DFT results

crystal, case, theory, remark, result
"dried amorphous SiO2, with strained, exposed Si and 1.4 free OH per nm²", "O atom (in CO2; bonded to C; accepting an H bond from O) of reacted CO2 (inserted into a surface Si-O bond), coverage 0.69 per nm²", PBEsol ΔSCF on r²SCAN+rVV10 geometries, "not checked against measurements; one small patch, and a learned potential made the glass; the surface is metastable, as it has a lower form; other products may be lower", O 1s binding energy shift relative to O bonded to C in gas-phase CO₂ -3.37 eV
InGaZnO₄ quenched into the amorphous state at 270 K ps⁻¹, "O atom (bonded to 1 In and 2 Ga; 2.35 Å from the defect) at an O vacancy (charge 0; the missing O was bonded to 1 In, 2 Ga and 1 Zn; nearest metals Ga at 1.5 Å, Zn at 1.7 Å, Ga at 2.4 Å, In at 2.5 Å and In at 3.5 Å)", LAK on r²SCAN geometries, such values missed their lab check; a learned potential made the glass, ¹⁷O QCC (C_Q) 5.19 MHz
clean Al(111), "C atom (bonded to 3 H and C) of intact adsorbed EtOH, adsorbate coverage of 0.91 per nm²", r²SCAN on r²SCAN+rVV10 geometries, -, ground-state QTAIM charge of C -0.02 e
a-InGaZnO (In:Ga:Zn = 2:1:1), "O atom (bonded to 1 In and 2 Ga; 2.85 Å from the defect) at interstitial H (charge -1; as H on metal; nearest metals In at 1.8 Å, Ga at 2.4 Å, In at 2.6 Å, In at 3.2 Å and Zn at 3.4 Å)", HSE06 on r²SCAN geometries, such values missed their lab check; a learned potential made the glass; usually not the lowest form at this charge; includes a lasting rearrangement of the glass, ¹⁷O QCC (C_Q) 6.79 MHz
amorphous ternary oxide containing indium and zinc in a mole ratio of 1 to 1, "O atom (bonded to 3 In and 1 Zn; 2.80 Å from the defect) at an O vacancy (charge 0; the missing O was bonded to 2 In and 2 Zn; nearest metals Zn at 1.6 Å, In at 2.0 Å, Zn at 2.1 Å, In at 2.3 Å and Zn at 3.4 Å)", r²SCAN, such values missed their lab check; a learned potential made the glass; it may ionize in a larger cell, ¹⁷O QCC (C_Q) -2.69 MHz; electric-field-gradient (EFG) asymmetry η 0.83
bare W(110), "reaction AcOH → OAc* + H* (by O-H scission; AcOH = acetic acid), 1.13 nm² cell, gas at 10 Pa", transition-state theory on optB88-vdW//r²SCAN+rVV10, r2SCAN+rVV10 missed its lab check on sticking probabilities; the adsorbed molecule has a nearly broken bond; with estimated vibrations, activation energy for reaction out of the adsorbed state from the Arrhenius equation at 250 °C 0.75 eV; log10 of the rate constant from the adsorbed state in s⁻¹ at 250 °C 7.9
sinoite (disilicon dinitride oxide), "P on the Si site (PSi), charge -1, atom: O with 1 P at 1.61 Å and 1 Si at 1.65 Å, 1.6 Å from the defect", r²SCAN ΔSCF, such values missed their lab check, "change in oxygen 1s binding energy from its perfect-crystal value -0.58 eV; initial-state component of the oxygen 1s XPS chemical shift, referenced to the defect-free host -0.23 eV; final-state term of the O 1s CLS (referenced to the defect-free bulk) -0.35 eV"
wurtzite polymorph of Zn₀.₆₇Mg₀.₃₃O missing 6.25% of its lattice oxygen with the resulting vacancies uncompensated, "zero stress, single Zn₃₂Mg₁₆O₄₅ SQS, homogeneous polarization switching via the nonpolar h-BN-like phase", LDA, the same calculation in r2SCAN+rVV10 missed its lab check; real films switch at far lower fields, "forward intrinsic coercive field (maximum-slope estimate from the switching path) 12.2 MV/cm; E_c,int from the path's maximum slope, backward direction 12.4 MV/cm"
clean Cu(111), "reaction [C4H9S]* + HfI4 → I* + [C4H9S]HfI3 at a full inhibitor layer of butanethiol (bound by BuSH → C4H9S* + ½ H2; 6.1 per nm²), 1.48 nm² periodic slab, gas held at 10 Pa", transition-state theory on optB88-vdW//r²SCAN+rVV10, "not checked against measurements; a higher saddle may lie on the way; a surface atom is drawn up, over an unknown barrier; an inhibitor lifts off the surface, over an unknown barrier; from a constrained structure, not a true saddle; includes a rearrangement of the surface; the top may be a constrained point on the way into the layer; with estimated vibrations", "base-10 logarithm of the per-site net rate in s⁻¹ at 150 °C, assuming no competing reactions -18.2; base-10 logarithm of the per-site net rate in s⁻¹ at 250 °C, assuming no competing reactions -15.0; base-10 logarithm of the per-site net rate in s⁻¹ at 350 °C, assuming no competing reactions -12.8"
clean Al0.25Ga0.75N(10-10), "reaction NH3(g) → NH2* + H* (dissociative adsorption; NH2 goes to the Ga atom and H to the N atom) at two bonded surface atoms (bare Ga and bare N), 1.29 nm² cell", r²SCAN+rVV10, one random arrangement of the alloy, "ZPE correction to the apparent activation barrier, measured from the separated reactants -0.03 eV; ZPE(product) − ZPE(separated reactants) 0.08 eV"
otherwise H-saturated Si(001)(2×1), "reaction Si2H6(g) → Si2H5* + H* (dissociative adsorption) at the two atoms of one dimer (bare Si and bare Si), slab model with a 2.36 nm² lateral cell", r²SCAN+rVV10, -, TS distance between the two Si atoms that become bonded 2.86 Å; d(H–Si) at the TS (bond formed) 1.60 Å; d(Si–H) at the TS (bond cleaved) 1.72 Å; lower-bound estimate of the transition structure's imaginary frequency 126 cm^-1
reaction Mo((CH3)3CN)(N(CH3)2)* → Mo((CH3)3CN)* + N(CH3)2* on Mo(111), -, RPBE//rev-vdW-DF2, -, E_a from the adsorbed reactant 0.69 eV
a-Al₂O₃ surface covered with fluorine at 7.2 atoms/nm², "MoO2Cl2 adsorbed on a full inhibitor layer of aniline (bound by aniline → aniline*; 0.9 per nm²), 1.11 nm² of surface per supercell", r²SCAN+rVV10, not checked against measurements; includes a rearrangement of the surface; one patch of a glass that a learned potential made; the slab has a lower form, "molecular E_ads, negative for exothermic adsorption -1.02 eV"
a-InGaZnO (In:Ga:Zn = 4:2:3), "In atom (bonded to 6 O; 3.71 Å from the defect) at an O vacancy holding two H (charge +2; as one H on metal and a hydroxyl; the missing O was bonded to 4 In; nearest metals In at 2.1 Å, In at 2.3 Å, In at 2.6 Å, In at 2.6 Å and In at 3.3 Å)", LAK on r²SCAN geometries, "such values missed their lab check, which had only other elements; a learned potential made the glass", ¹¹⁵In quadrupolar coupling constant C_Q -259 MHz
bare TiN(100) surface, "ordered monolayer of the amine C18H39N (R-NH2 → RNH2*, R = octadecyl), grafting density 3.2 molecules/nm², 2 per simulation cell", rev-vdW-DF2, this kind of calculation missed its lab check, "monolayer height, measured from the uncoated surface's highest atom to the molecules' highest atom with H omitted 14.6 Å"
interstitial oxygen in an a-HfO₂ stack contacted on both sides by TiN(001) electrodes, "1.9 Å from the outermost atomic plane of the electrode at interface 2, 8.6×10¹³ cm⁻²", GGA-PBEsol, one site in one model; the defect moves or rebonds away from this site, "number of electrons donated to the metal gate by the defect, Bader partitioning -0.77; charge state of the O atom by Bader charge partitioning -1.24 e"